formula  symmetry  system  functional  remark  result
La4Si2O7S3  I4_1/amd  Mg incorporated on the La sublattice, site multiplicity 16, Wyckoff letter h, frac. coords 0 0.01 0.34  r2SCAN with HSE06 band edges  further charges may be stable  (+/−) charge transition level above the VBM 0.89 eV; (+/−) charge transition level below the CBM 2.86 eV
TaRuS4  Amm2  -  r2SCAN+rVV10  -  energy cost of exfoliation per unit area (ΔE_exf) 22.3 meV Å⁻²; E_exf 68 meV/atom; interlayer binding energy for an energetically more favourable stacking 23.1 meV Å⁻²; density of states D(EF) of the free-standing layer 0.31 per eV per atom; single-layer work function Φ 5.19 eV
ScSiTe3  P-31m  Br incorporated on the Te sublattice, under the most favorable growth conditions for the defect  r2SCAN+rVV10 with HSE06 band edges  -  formation energy at the VBM for charge state +1 0.28 eV; formation energy at the VBM for charge state -1 2.33 eV
BaSi7N10  Pc  Si interstitial, under the most favorable growth conditions for the defect  r2SCAN with HSE06 band edges  further charges may be stable  formation energy at the VBM for charge state +2 -0.35 eV; formation energy at the VBM for charge state +1 2.32 eV; formation energy at the VBM for charge state 0 5.77 eV; formation energy at the VBM for charge state -1 10.24 eV; formation energy at the VBM for charge state -2 13.96 eV; formation energy at the VBM for charge state -3 19.27 eV
cubic Y2O3  Ia-3  Ca on Y's site  HSE  the host may rearrange around Ca_Y(+1)  total magnetisation (charge state +1) 2 Bohr magnetons
BaSi6ON8  Imm2  self-localized hole  r²SCAN  -  energy gain of the trapped state over the delocalized state 0.46 eV; Et − Ev 1.42 eV; strain energy of the distorted lattice 0.96 eV; hopping activation energy Ea 0.25 eV
Co3TeO8  R-3m  -  r2SCAN+U+rVV10  -  net magnetization 0.092 T; degree of spin polarisation at the Fermi energy -100 %
palladium thiophosphate  P-3m1  self-localized electron  r2SCAN+rVV10  no self-trapped carrier was found  energy gain of the trapped state over the delocalized state 0.00 eV